Q: What does DFT (PBEsol) give for PdPbI<sub>6</sub> (R-3m) (+1.5% isotropic strain within the (0001) plane) (remark: doubtful: the average over energy may be far from the value at the Fermi level itself, and can even change the other way)?
A: The DOS within ~0.2 eV of E<sub>F</sub> is 0.455 states/eV per atom.

Task: estimate the hybrid DFT (HSE06) result for Al<sub>2</sub>PAs (P4/mmm).
Answer: DOS within ~0.2 eV of E<sub>F</sub> 0.261 states/eV per atom and average electron speed at the Fermi level 7.197 10⁵ m/s

Task: estimate the r2SCAN+rVV10 result for CdFeRh<sub>4</sub>Al<sub>2</sub> (P4/mmm).
Answer: DOS within ~0.2 eV of E<sub>F</sub> 0.178 states/eV per atom, spin polarisation in the vicinity of the Fermi level -13.61 % and maximum site-projected spin moment 3.452 μB

Task: estimate the vdW-DF2 result for hafnium indium carbide MAX phase (P6<sub>3</sub>/mmc) (-3% [1-100] uniaxial strain, lateral dimensions fixed).
Answer: DOS within ~0.2 eV of E<sub>F</sub> 0.256 states/eV per atom

Task: estimate the DFT (r2SCAN) result for FeRhNi<sub>4</sub> (Amm2) (+2% isotropic strain within the (001) plane).
Answer: DOS within ~0.2 eV of E<sub>F</sub> 0.781 states/eV per atom, spin polarisation in the vicinity of the Fermi level -68.99 % and maximum site-projected spin moment 3.133 μB

Q: What does PBEsol+SOC give for MnCo<sub>2</sub> (Fd-3m) (fixed TiCo<sub>2</sub> cell)?
A: The DOS within ~0.2 eV of E<sub>F</sub> is 1.107 states/eV per atom, the maximum site-projected spin moment is 3.398 μB and the maximum magnitude of the site-projected orbital moment is 0.082 μB.

Task: estimate the rSCAN result for Hf3Nb3Ge2Si (P-62m).
Answer: DOS within ~0.2 eV of E<sub>F</sub> 0.502 states/eV per atom

Task: estimate the DFT (r2SCAN) result for LaZnAl2Ga (I4mm) (on the lattice of LaZnAl2Si) (remark: doubtful).
Answer: DOS within ~0.2 eV of E<sub>F</sub> 0.264 states/eV per atom

Task: estimate the PBEsol+D3(BJ) result for HgSbP (R3m) (fixed HgAsP cell).
Answer: DOS within ~0.2 eV of E<sub>F</sub> 0.335 states/eV per atom and average electron speed at the Fermi level 4.852 10⁵ m/s

Task: estimate the LDA (VWN) result for VMn<sub>2</sub> (Fd-3m).
Answer: DOS within ~0.2 eV of E<sub>F</sub> 1.755 states/eV per atom

Task: estimate the DFT (r2SCAN) result for TiAu<sub>2</sub> (I4/mmm) (-1.5% isotropic strain within the (110) plane).
Answer: DOS within ~0.2 eV of E<sub>F</sub> 0.457 states/eV per atom, average electron speed at the Fermi level 3.113 10⁵ m/s, spin polarisation in the vicinity of the Fermi level 45.30 %, maximum site-projected spin moment 0.397 μB, strain energy 8.957 meV/atom and mean biaxial stress (tension positive) -5.757 GPa

Task: estimate the DFT (r2SCAN) result for V<sub>3</sub>FeAl<sub>2</sub>C<sub>2</sub> (P3m1) (-2% isotropic strain within the (0001) plane).
Answer: DOS within ~0.2 eV of E<sub>F</sub> 0.423 states/eV per atom, spin polarisation in the vicinity of the Fermi level -26.07 %, maximum site-projected spin moment 1.838 μB, strain energy 10.98 meV/atom and mean biaxial stress (tension positive) -7.830 GPa

Task: estimate the hybrid DFT (HSE06) result for Au<sub>2</sub>In<sub>2</sub>Sb (P-3m1) (+2% isotropic strain within the (0001) plane).
Answer: DOS within ~0.2 eV of E<sub>F</sub> 0.337 states/eV per atom

Q: What does DFT (PBEsol) give for Nd<sub>2</sub>FeCoO<sub>6</sub> (P4/mmm) (remark: doubtful: the cells may be in different spin or electronic states, so their differences needn't come from the stated change)?
A: The DOS within ~0.2 eV of E<sub>F</sub> is 2.030 states/eV per atom and the spin polarisation in the vicinity of the Fermi level is 55.81 %.

Q: What does r2SCAN-L give for yttrium diselenide (P4/nmm)?
A: The DOS within ~0.2 eV of E<sub>F</sub> is 0.149 states/eV per atom.

Task: estimate the DFT (r2SCAN) result for Mn<sub>2</sub>Rh<sub>3</sub>As (P-3m1) (fixed Mn<sub>2</sub>Rh<sub>3</sub>Sb cell).
Answer: DOS within ~0.2 eV of E<sub>F</sub> 0.346 states/eV per atom, spin polarisation in the vicinity of the Fermi level 81.86 % and maximum site-projected spin moment 3.946 μB